Formula & System & Theory & Remark & ΔE$_{stack}$ vs. AcBbA BcCaB [meV per unit cell] & d$_{int}$ (distance between the layers' facing atomic planes) [angstrom] \\
\hline
bilayer of α-In2Se3-type In2Te3 (fourfold side down) on α-In2Se3-type In2Te3 (fourfold side up) midway between AcBbA BcCaB and AcBbA CaAbC stacking & site order: bottom to top, uppercase = anion & DFT (LDA) & not checked against measurements; a layer's own planes slip at some shifts, so it may keep its form only by symmetry & 29.08 & 3.261 \\